Computed values

Ca5As4P4 [C2/m], (110) surface, ending in P over As, from the bulk band edges
functional: HSE06 hybrid DFT
EA: 3.4 eV

HfBaSi3O9 [P-6c2], N on the O site (N_O), site 6k at 0.42 0.28 0.25
functional: r2SCAN with HSE06 band edges
remark: further charges may be stable
(0/1−) thermodynamic transition level above the valence band edge: 2.57 eV
(0/1−) thermodynamic transition level below the conduction band edge: 3.90 eV

VZn2BiO6 [P-1], Li on the Zn site (Li_Zn), site 2i at 0.28 0.39 0.67
functional: r2SCAN with HSE06 band edges
ZPL (e⁻ capture at q = 0): 3.07 eV
lattice relaxation energy for electron capture by the 0 charge state: 0.91 eV
avg. phonon energy (e⁻ capture at q = 0): 45 meV
lower bound on the Huang–Rhys factor S for electron capture in charge state 0: 20.1
classical NMP barrier (e⁻ capture, initial charge state 0): 1.29 eV
emission peak energy for radiative electron capture in charge state 0: 2.17 eV

CdHgSeS [R3m], Li on the Cd site (Li_Cd), in the growth that favours it most
functional: r2SCAN+rVV10 with HSE06 band edges
formation energy (EF = Eg/2): 0.31 eV